## LaZnSnH [P4/nmm, No. 129]
r2SCAN results
density of states at the Fermi energy including spin-orbit interaction: 0.08 per eV per atom

## YHfAl [P4/nmm, No. 129]
r2SCAN results
density of states at the Fermi energy including spin-orbit interaction: 0.85 per eV per atom
cohesive energy including spin-orbit coupling: 4.83 eV/atom

## LaPt9In2 [R-3m]
r2SCAN results
density of states at the Fermi energy including spin-orbit interaction: 0.56 per eV per atom

## Am3O3S [R-3, No. 148]
r2SCAN results
density of states at the Fermi energy including spin-orbit interaction: 1.19 per eV per atom

## Sr2Ca6Ir [Fm-3m, No. 225]
r2SCAN results
density of states at the Fermi energy including spin-orbit interaction: 0.81 per eV per atom

## Mn2AuGa [P4/mmm, No. 123]
r2SCAN results
density of states at the Fermi energy including spin-orbit interaction: 0.37 per eV per atom

## LaIrP [P213, No. 198]
r2SCAN results
density of states at the Fermi energy including spin-orbit interaction: 0.41 per eV per atom
cohesive energy including spin-orbit coupling: 5.89 eV/atom

## InSnSb [P3m1, No. 156]
r²SCAN+rVV10 results
density of states at the Fermi energy including spin-orbit interaction: 0.36 per eV per atom

## Ni8Pt2Zn [C2/m]
r2SCAN results
density of states at the Fermi energy including spin-orbit interaction: 0.94 per eV per atom
cohesive energy including spin-orbit coupling: 4.47 eV/atom

## YMg4Pt2 [P42/mnm]
r2SCAN results
density of states at the Fermi energy including spin-orbit interaction: 0.48 per eV per atom
cohesive energy including spin-orbit coupling: 3.73 eV/atom

## PtPS [P213]
r2SCAN results
density of states at the Fermi energy including spin-orbit interaction: 0.34 per eV per atom
cohesive energy including spin-orbit coupling: 4.32 eV/atom

## FrCr5Te8 [C2/m, No. 12]
r²SCAN+rVV10 results
density of states at the Fermi energy including spin-orbit interaction: 0.23 per eV per atom

## Sn4AsSe3 [I4/mmm, No. 139]
r²SCAN+rVV10 results
density of states at the Fermi energy including spin-orbit interaction: 0.34 per eV per atom

## TiPt6Sn [P4/mmm, No. 123]
r2SCAN results
density of states at the Fermi energy including spin-orbit interaction: 0.29 per eV per atom

## La3IrAu [P-1]
r2SCAN results
density of states at the Fermi energy including spin-orbit interaction: 0.77 per eV per atom

## Hf2ZrIr [P4/mmm, No. 123]
r2SCAN results
density of states at the Fermi energy including spin-orbit interaction: 0.81 per eV per atom
cohesive energy including spin-orbit coupling: 6.52 eV/atom

## Hf2MnB2 [P4/mbm]
r2SCAN results
density of states at the Fermi energy including spin-orbit interaction: 0.29 per eV per atom
cohesive energy including spin-orbit coupling: 6.17 eV/atom

## Pt2S3 [R-3m]
r²SCAN+rVV10 results
density of states at the Fermi energy including spin-orbit interaction: 0.20 per eV per atom
cohesive energy including spin-orbit coupling: 4.46 eV/atom

## Na2Li5Sn4 [R-3m]
r2SCAN results
density of states at the Fermi energy including spin-orbit interaction: 0.21 per eV per atom

## Rh2PtZn [Cm, No. 8]
r2SCAN results
density of states at the Fermi energy including spin-orbit interaction: 0.82 per eV per atom
cohesive energy including spin-orbit coupling: 4.52 eV/atom

## W2Ni5Pt5 [C2/m, No. 12]
r2SCAN results
density of states at the Fermi energy including spin-orbit interaction: 0.71 per eV per atom
cohesive energy including spin-orbit coupling: 5.46 eV/atom

## La2RuIr3Ga4 [P-4m2, No. 115]
r2SCAN results
density of states at the Fermi energy including spin-orbit interaction: 0.55 per eV per atom

## Au2GeBi [R-3m, No. 166]
r2SCAN results
density of states at the Fermi energy including spin-orbit interaction: 0.42 per eV per atom

## ScRhPtCu [Pmmm, No. 47]
r2SCAN results
density of states at the Fermi energy including spin-orbit interaction: 0.52 per eV per atom
cohesive energy including spin-orbit coupling: 5.35 eV/atom

## ScZrPdPt [F-43m, No. 216]
r2SCAN results
density of states at the Fermi energy including spin-orbit interaction: 0.84 per eV per atom

## HfV3C2As2 [P3m1, No. 156]
r2SCAN results
density of states at the Fermi energy including spin-orbit interaction: 0.31 per eV per atom

## Ru2RhPt [Pmma, No. 51]
r2SCAN results
density of states at the Fermi energy including spin-orbit interaction: 1.05 per eV per atom
cohesive energy including spin-orbit coupling: 5.67 eV/atom

## NaCuZrTe3 [Pnma, No. 62]
r²SCAN+rVV10 results
density of states at the Fermi energy including spin-orbit interaction: 0.03 per eV per atom

## Mn2Ni9Te [P4/mmm, No. 123]
r2SCAN results
density of states at the Fermi energy including spin-orbit interaction: 0.46 per eV per atom

## Y2TiPt4Si3 [P-4m2, No. 115]
r2SCAN results
density of states at the Fermi energy including spin-orbit interaction: 0.76 per eV per atom
cohesive energy including spin-orbit coupling: 5.90 eV/atom

## Zr3TiSb2 [Immm, No. 71]
r2SCAN results
density of states at the Fermi energy including spin-orbit interaction: 0.35 per eV per atom

## La2Pt3AuAs4 [P-4m2, No. 115]
r2SCAN results
density of states at the Fermi energy including spin-orbit interaction: 0.30 per eV per atom